First-principles data

1. orthorhombic PbO2 (lead oxide) (Pnma): the RPA on two polymorphs (on r2SCAN's orbitals) energy above the other polymorph in the random phase approximation 55 meV atom⁻¹
2. NiAs-type AlP (P63/mmc): the RPA on two polymorphs (on r2SCAN's orbitals) energy above the other polymorph in the random phase approximation 313 meV atom⁻¹
3. HfNiGe (Pnma): the RPA on two polymorphs (on r2SCAN's orbitals) energy above the other polymorph in the random phase approximation 20 meV atom⁻¹
4. B1 ScSe: the RPA on two polymorphs (on r2SCAN's orbitals) energy above the other polymorph in the random phase approximation 29 meV atom⁻¹
5. andalusite-type Al2GeO5: the RPA on two polymorphs (on r2SCAN's orbitals) energy above the other polymorph in the random phase approximation 21 meV atom⁻¹